Computed values

r2SCAN meta-GGA run on BiCa in P63/mmc finished: E_f = -0.9 eV/atom